Calculated properties

* Nb3Te4 [#176], Ca-on-Nb substitution, 1 in 12: PBEsol substitutional energy -0.63 eV
* PdPt2Si4 [#166], Ag-on-Pt substitution, 1 in 8: LDA (remark: doubtful: it includes the strain energy of another functional's geometry) substitutional energy 2.54 eV
* Pd4CuIn [C2/m], Pt substituting for Pd (next to 2 Cu, 3 In and 7 Pd), 1 in 24: r2SCAN substitutional energy 0.08 eV
* Ga3MnLa3Ge2 [#189], (10-10)-oriented surface, 18.7 Å film: PBEsol (remark: not the ground state) density of electronic states g(E) within roughly 0.2 eV on either side of the Fermi level 0.643 states/eV per atom, spin polarization around the Fermi energy -26.09 %, largest atomic spin magnetic moment 2.842 Bohr magnetons
* Co2NdP2 [#139]: r²SCAN+SOC calculated band gap 0.00 eV
* Cu2NiMg4 [#166], (0001)-oriented surface, 7.0 Å film: PBEsol density of electronic states g(E) within roughly 0.2 eV on either side of the Fermi level 0.600 states/eV per atom
* VP2S6 [#146]: sX-LDA net spin moment 0.11 Bohr magnetons per atom
* SnAu3La3Mg2 [#38], (010)-oriented surface, 19.6 Å film: r2SCAN density of electronic states g(E) within roughly 0.2 eV on either side of the Fermi level 0.688 states/eV per atom
* Ta3Cr8Ga [P3m1], Fe substituting for Cr (site 2 of 4), 1 in 24: optB88-vdW (remark: doubtful: it includes the strain energy of another functional's geometry) substitutional energy -0.40 eV
* Fe3CoPtNi3 [Fmmm], neutral Fe vacancy (next to 2 Co, 2 Fe, 6 Ni and 2 Pt), 32-atom cell, from the pure elements: PBEsol defect formation enthalpy ΔHf 1.88 eV
* FeNa4O3 [#9], neutral interstitial Fe, 48-atom cell: PBEsol calculated maximum bandgap in the neighbourhood of the Fermi energy 0.237 eV, calculated E_LUMO − E_HOMO 0.237 eV
* ordered Mg0.75Zn0.25O [#12], neutral interstitial Zn, 32-atom cell, from the pure elements: HSE06 (remark: doubtful: it includes the strain energy of another functional's geometry) defect formation enthalpy ΔHf 6.22 eV
* Zn2MgO3 [#31], (010)-oriented surface, 9.6 Å film: LDA ionisation energy 5.34 eV
* Sn2TiZr2Se10 [#12], neutral Se vacancy (next to 2 Ti and 1 Zr), 30-atom cell, from the pure elements: LDA defect formation enthalpy ΔHf 2.17 eV
* Sn3Cu2Ag2Pd5 [#44]: HSE06 calculated band gap 0.00 eV
* Ti3C2O [#12], (010)-oriented surface, 9.1 Å film: BEEF-vdW E_vac − EF 3.48 eV
* ordered ZrSiTe0.5Se0.5 [#99]: WC density of electronic states g(E) within roughly 0.4 eV on either side of the Fermi level 0.203 states/eV per atom
* Zn2STe [P3m1]: r2SCAN cell parameter a 4.072 Å, c 26.69 Å
* ordered Cd0.4Zn0.6S0.6Se0.4 [#44], (100)-oriented surface, 7.9 Å film: r2SCAN ionisation energy 6.07 eV
* Tl2LaRbI6 [#146], neutral La antisite on the Tl site (site 1 of 2), 30-atom cell: r²SCAN+D3(BJ)-ATM net spin magnetic moment per cell 2 Bohr magnetons, largest atomic spin magnetic moment 0.475 Bohr magnetons
* SbP5 [#11]: r²SCAN+SOC density of electronic states g(E) within roughly 0.4 eV on either side of the Fermi level 0.115 states/eV per atom
* fluorite-type In2Pt, Re-on-In substitution, 1 in 16: r²SCAN+SOC density of electronic states g(E) within roughly 0.4 eV on either side of the Fermi level 0.448 states/eV per atom
* MgIn6Sn2 [P-3m1]: MACE-MPA-0 (machine-learned potential) enthalpy of formation 0.01 eV atom⁻¹
* SnCu2Tl2Se4 [#42], neutral Tl antisite on the Sn site, 36-atom cell, from the pure elements: r²SCAN+rVV10 (remark: doubtful: it includes the strain energy of another functional's geometry) defect formation enthalpy ΔHf 0.79 eV